Crystal	Space group	Method	States at the Fermi level [per eV per atom]
tetragonal BaCu₂Sb₃	I4/mmm	r²SCAN+rVV10	0.24
Pd8GeBi2	Immm	r²SCAN	0.40
monoclinic Rb₂K(CO₃)₂	C2/m	r²SCAN	0.79
half-Heusler LiInSn	-	r²SCAN	0.039
tetragonal Mg₈Ir	I4/mmm	r²SCAN	0.33
Mg2Pd3In	P-3m1	r²SCAN	0.34
monoclinic Li₄AlRhO₆	C2	r²SCAN	0.19
rhombohedral Ni₄Sb₃Se₅	R3	r²SCAN	0.51
orthorhombic SrPd₂Ge	Pmmn	r²SCAN	0.41
tetragonal Y₂MgIr₄Ga₃	P4̄m2	r²SCAN	0.42
IrPt2Au	R-3m	r²SCAN	0.97
EuNi2	Fd-3m	r²SCAN	1.25
tetragonal CaIn₂Ga	I4/mmm	r²SCAN	0.47
tetragonal MgInGa₂	P4/mmm	r²SCAN	0.35
orthorhombic SrMg₄In	Pmma	r²SCAN	0.32
monoclinic Sc₆TeSe₃S₂	C2/m	r²SCAN	0.58